compound; system; theory; remark; defect level above the Si0.5Ge0.5 VBM for a change of charge from +1 to 0 with atoms frozen in the initial-state geometry [eV]; relaxation energy after the vertical transition from charge +1 to 0 [eV]; ΔQ = (Σ mi ΔR_i²)^½ between charge states +1 and 0 [amu^½ Å]
V_Ge near the SiO2/Si0.5Ge0.5(001) interface with Si0.5Ge0.5 coherently strained to Si; 9.1 Å from interface 2 on the Si0.5Ge0.5 side, at a site with 2 Ge and 2 Si nearest neighbours; HSE06; "one site in one model; one charge is only metastable; this method missed its lab check"; -0.12; 0.23; 6.9